{"compound": "the reaction Al(CH3)3* + CuCl* → Al(CH3)3Cl* + Cu* on Al-terminated θ-CuAl2(001)", "method": "RPBE//rev-vdW-DF2", "remark": "this method puts whole depositions too far uphill; the surface itself rearranges", "reaction energy (each species adsorbed separately) [eV]": 0.11}
{"compound": "reaction Hhfac* → hfac* + H* on Ir(111)", "system": "Hhfac: hexafluoroacetylacetone (enol), hfac: hexafluoroacetylacetonate", "method": "r²SCAN+rVV10//rev-vdW-DF2", "remark": "not checked against measurements", "reaction energy (each species adsorbed separately) [eV]": -0.03}
{"compound": "CHOH* → COH* + H* on Al/Ir-terminated IrAl(110)", "method": "RPBE//rev-vdW-DF2", "remark": "not checked against measurements", "reaction energy (each species adsorbed separately) [eV]": -0.20}
{"compound": "reaction Rh(C2H4)2(Cp)* → Rh(cyclo[CCHCHCHCH])(C2H4)2* + H* on Rh(211)", "method": "optB88-vdW//rev-vdW-DF2", "remark": "this method puts whole depositions too far uphill", "reaction energy (each species adsorbed separately) [eV]": -1.27}
{"compound": "(CH₃)₃CNH₂* → (CH₃)₃CNH* + H* on the Si-terminated tetragonal WSi₂(112) surface", "method": "rev-vdW-DF2", "remark": "not checked against measurements", "reaction energy (each species adsorbed separately) [eV]": -0.44}
{"compound": "surface reaction WO₂Cl₂(ads) + AlH₃(ads) → AlH₃Cl(ads) + WO₂Cl(ads) on W(110)", "method": "rev-vdW-DF2", "remark": "this method puts whole depositions too far uphill; a pose with a barely broken bond is lower", "reaction energy (each species adsorbed separately) [eV]": -0.64}
{"compound": "SiH₂* → SiH* + H* on Ni/Si-terminated NiSi(111)", "method": "RPBE//rev-vdW-DF2", "remark": "not checked against measurements", "reaction energy (each species adsorbed separately) [eV]": -0.87}
{"compound": "CH₂NC* dissociation into CH₂* + CN* on the nitrogen-terminated (10-11) surface of ε-TaN", "method": "r²SCAN+rVV10//rev-vdW-DF2", "remark": "not checked against measurements", "reaction energy (each species adsorbed separately) [eV]": -0.98}
{"compound": "reaction MoO(PhEt)* → Mo(PhEt)* + O* on Mo(111)", "system": "PhEt: ethylbenzene", "method": "rev-vdW-DF2", "remark": "this method puts whole depositions too far uphill", "reaction energy (each species adsorbed separately) [eV]": -0.01}
{"compound": "adsorbate-free c(4×4)β InAs(001)", "system": "reaction 2 As (top layer) → As2(g) + a dimer vacancy (desorption of a group V dimer) at the two atoms of one dimer (bare As and bare As), dimer at the centre of its block, simulation cell of 1.48 nm²", "method": "r²SCAN+rVV10", "remark": "not checked against measurements; for the first to leave a perfect terrace", "reaction energy (to the separated products) [eV]": 3.68}
{"compound": "Si(100)-(2×1) surface with every surface dimer terminated by one H per atom", "system": "etch step H(g) → H (on its neighbour Ge), with the surface's Si-Ge parted (the first reaction of H• near the Si-Ge back bond of (*Ge)2(*GeH)SiH; Ge in place of three of the site's Si neighbours), 1.18 nm^2 surface supercell", "method": "RPBE//r²SCAN+rVV10", "remark": "not checked against measurements", "reaction energy (from the separated reactants to the product) [eV]": -0.75}
{"compound": "amorphous Ta₂O₅ surface with an OH density of 4.7 nm⁻²", "system": "reaction Ru(tmm)(CO)3 → Ru(tmm)(CO)2* + CO (Ru(tmm)(CO)3 = tricarbonyl(trimethylenemethane)ruthenium) at a full inhibitor layer of butanethiol (bound by BuSH + OH* → C4H9S* + H2O; 3.1 per nm²), simulation cell cross-section 1.27 nm²", "method": "rev-vdW-DF2//r²SCAN+rVV10", "remark": "not checked against measurements; one patch of a glass that a learned potential made; the slab has a lower form", "reaction energy (from the separated reactants to the adsorbed products) [eV]": 1.10, "reaction energy (from the separated reactants to the separated products) [eV]": 1.11}
{"compound": "amorphous SiO₂ surface with an OH density of 4.1 nm⁻²", "system": "reaction O-[C4H12NSi]* + Ru(dmpd)2 → O-Ru(dmpd)* + [C4H12NSi]dmpd (Ru(dmpd)2 = bis(2,4-dimethylpentadienyl)ruthenium) at a full inhibitor layer of bis(dimethylamino)dimethylsilane (bound by SiMe2(NMe2)2 + H* → SiC4H12N* + C2H7N; 2.1 per nm²), simulation cell cross-section 1.45 nm²", "method": "rev-vdW-DF2//r²SCAN+rVV10", "remark": "not checked against measurements; one patch of a glass that a learned potential made; the slab has a lower form", "reaction energy (from the separated reactants to the adsorbed products) [eV]": 2.05, "reaction energy (from the separated reactants to the separated products) [eV]": 2.47}
{"compound": "HN(CH₃)₂(ads) → N(CH₃)₂(ads) + H(ads) on HfSi(210) (Si termination, b < c < a setting)", "method": "rev-vdW-DF2", "remark": "not checked against measurements", "reaction energy (each species adsorbed separately) [eV]": 0.41}
{"compound": "formation of Al(Me-amd)(CH₃)* and CH₃* from Al(Me-amd)(CH₃)₂* at the Al/Co-terminated (110) surface of CoAl", "system": "Me-amd: N,N'-dimethylacetamidinate", "method": "r²SCAN+rVV10//rev-vdW-DF2", "remark": "this method puts whole depositions too far uphill; a bond is so stretched that an adsorbate may be little more than its pieces; the slab's lower magnetic state isn't used", "reaction energy (each species adsorbed separately) [eV]": -0.36}
{"compound": "elementary step SiClF* → SiF* + Cl* on the Si-terminated (011) surface of MnP-type RhSi (axes b < a < c)", "method": "r²SCAN+rVV10//rev-vdW-DF2", "remark": "not checked against measurements", "reaction energy (each species adsorbed separately) [eV]": 0.08}
{"compound": "dissociation of adsorbed Zn(C₂H₅)(acac) into adsorbed Zn(C₂H₅) and adsorbed acetylacetonate on the (0001) surface of Ru", "system": "acac: acetylacetonate", "method": "optB88-vdW//rev-vdW-DF2", "remark": "this method puts whole depositions too far uphill", "reaction energy (each species adsorbed separately) [eV]": -0.24}
{"compound": "CH₃C(N)CH₂O* + O* → CH₃C(N)CHO* + OH* on Cu(111)", "method": "RPBE//rev-vdW-DF2", "remark": "not checked against measurements", "reaction energy (each species adsorbed separately) [eV]": -0.50}
{"compound": "the reaction Si2H6* → SiH3SiH2* + H* on Si-terminated TiSi(210) (axes b < c < a)", "method": "optB88-vdW//rev-vdW-DF2", "remark": "not checked against measurements; an adsorbate has partly split", "reaction energy (each species adsorbed separately) [eV]": -0.24}
{"compound": "amorphous SiBCN network in which 8% of the atoms are hydrogen (simulation cell Si₂₈B₂₄N₅₄C₈H₁₀)", "system": "reaction Si-N + H2 → Si-H + H-N of one molecule with one Si-N bond, a single bond of length 1.97 Å selected for low TS energy, target Si bound to 4 N, departing N bound to 1 B plus 3 Si at 82°, 106° and 126° from the bond", "method": "r²SCAN on r²SCAN+rVV10 geometries", "remark": "the same calculation in r2SCAN+rVV10 missed its lab check on reaction energies; the glass is a bond-switching model; this glass's gap and easiest reactions may be those of defects", "reaction energy (from the free gas and the empty glass, negative if favourable) [eV]": 0.02}
{"compound": "amorphous HfO₂ surface with an OH density of 6.7 nm⁻²", "system": "reaction O-H* + SiMe3(NMe2) → O-SiMe3* + HNMe2 (SiMe3(NMe2) = (dimethylamino)trimethylsilane), simulation cell cross-section 1.19 nm²", "method": "r²SCAN+rVV10", "remark": "not checked against measurements; one patch of a glass that a learned potential made; other bonds change too", "reaction energy (from the separated reactants to the separated products) [eV]": -0.52, "desorption energy of the gaseous product [eV]": 0.64}
{"compound": "dissociation of adsorbed AlClI into AlCl* and I* on Al-terminated Al₃Ta(110)", "method": "rev-vdW-DF2", "remark": "this method puts whole depositions too far uphill", "reaction energy (each species adsorbed separately) [eV]": 0.42}
{"compound": "the reaction Ni(CH2CHCH2)(Cp)* → Ni(CH2CHCH2)* + (Cp)* on Si-terminated NiSi2(111)", "method": "optB88-vdW//rev-vdW-DF2", "remark": "this method puts whole depositions too far uphill", "reaction energy (each species adsorbed separately) [eV]": -1.20}
{"compound": "decomposition of surface-bound Mo(CO)₃ to surface-bound Mo(CO)₂ and CO on silicon-terminated tetragonal MoSi₂(112)", "method": "r²SCAN+rVV10//rev-vdW-DF2", "remark": "this method puts whole depositions too far uphill", "reaction energy (each species adsorbed separately) [eV]": 0.61}
{"compound": "PtSi(011) surface reaction cyclo[CCH₂CCHCHCHCHCH]* → cyclo[CCCH₂CCHCHCHCH]* + H* (silicon termination, unit cell with b < a < c)", "method": "RPBE//rev-vdW-DF2", "remark": "not checked against measurements", "reaction energy (each species adsorbed separately) [eV]": 0.84}
{"compound": "otherwise clean GaN(10-10)", "system": "reaction CH3* + H* → CH4(g) (recombinative desorption) at two top atoms that surface each other across a trough (Ga-CH3 and N-H), 1.32 nm² cell", "method": "r²SCAN+rVV10", "remark": "not checked against measurements", "reaction energy (to the separated products) [eV]": 1.11, "reaction energy (to the adsorbed products, before desorption) [eV]": 0.84, "desorption energy of the gaseous product [eV]": 0.27}
{"compound": "COOH* → CO₂* + H* on Al/Sc-terminated Al₃Sc(111)", "method": "rev-vdW-DF2", "remark": "not checked against measurements", "reaction energy (each species adsorbed separately) [eV]": -0.86}
{"compound": "decomposition of adsorbed CHNH₂ to adsorbed NH₂ and adsorbed CH on Al/Ni-terminated NiAl(110)", "method": "r²SCAN+rVV10//rev-vdW-DF2", "remark": "not checked against measurements", "reaction energy (each species adsorbed separately) [eV]": -0.47}
{"compound": "hydrogenated amorphous silicon carbonitride (SiCN:H) with 39% H (modelled as Si36N22C28H54)", "system": "reaction Si-CH3 + HBr → Si-Br + CH4 of one molecule with one Si-CH3 bond, at one 1.88 Å bond picked for a low transition state, with the attacked Si bonded to 1 N and 3 C, and the leaving C to 3 H and 1 Si at angles of 106°, 112° and 116° to the bond", "method": "r²SCAN+rVV10", "remark": "this method missed its lab check on reaction energies; the glass is a bond-switching model", "reaction energy (from the free gas and the empty glass, with the by-product removed to the gas, negative if favourable) [eV]": -1.12}
{"compound": "the reaction AlBrI3* → AlBrI2* + I* on Al-terminated γ-TiAl(110)", "method": "optB88-vdW//rev-vdW-DF2", "remark": "this method puts whole depositions too far uphill", "reaction energy (each species adsorbed separately) [eV]": -0.68}
{"compound": "amorphous sp²-bonded BN", "system": "reaction B-N + HF → B-F + H-N of one molecule with one B-N bond, at one 1.46 Å bond picked for a low transition state, with the attacked B bonded to 3 N, and the leaving N to 3 B at angles of 95° and 139° to the bond", "method": "PBE0-D3(BJ) on r²SCAN+rVV10 geometries", "remark": "the same calculation in r2SCAN+rVV10 missed its lab check on reaction energies; the glass is a bond-switching model; other bonds change too", "reaction energy (from the free gas and the empty glass, negative if favourable) [eV]": -2.27}
{"compound": "CH₂C(O)CHC(CH₂)O* → CH₂C(O)CHCO* + CH₂* on Ni(111)", "method": "optB88-vdW//rev-vdW-DF2", "remark": "not checked against measurements", "reaction energy (each species adsorbed separately) [eV]": 0.49}